Calculated properties

## ZrCu3S4 (space group P-43m), in the unit cell of ZrAg3S4
r2SCAN results
average distance from each atom to its closest neighbor: 2.459 Å
Cu-site bond length averaged over the 4 nearest neighbours: 2.568 Å

## Ca2ZnGe (space group Fm-3m), in the unit cell of Ca2ZnSn
PBEsol results
average distance from each atom to its closest neighbor: 3.216 Å
Ge-site bond length averaged over the 8 nearest neighbours: 3.216 Å